Computed values

With a photovoltaic cell's simulation (drift-diffusion, with HSE06's gap and AMSET on r2SCAN's bands), we obtain for ordered GaSb<sub>0.25</sub>As<sub>0.75</sub> (space group P-43m) a cell efficiency in sunlight of 4.64 %, a fill factor in sunlight of 53 %, a short-circuit current per watt in sunlight of 431 mA/W and an open-circuit voltage in sunlight of 0.20 V. With a photovoltaic cell's simulation (drift-diffusion, with HSE06's gap and AMSET on r2SCAN's bands), we obtain for ullmannite-type IrSbSe (space group P213) a cell efficiency in sunlight of 12.3 %, a fill factor in sunlight of 82 %, a short-circuit current per watt in sunlight of 144 mA/W and an open-circuit voltage in sunlight of 1.04 V. Calculations on BaRh<sub>2</sub>Ge<sub>4</sub>S<sub>6</sub> (space group Pbca) with a photovoltaic cell's simulation (drift-diffusion, with HSE06's gap and AMSET on r2SCAN's bands) yield a cell efficiency in sunlight of 13.4 %, a fill factor in sunlight of 85 %, a short-circuit current per watt in sunlight of 118 mA/W and an open-circuit voltage in sunlight of 1.34 V.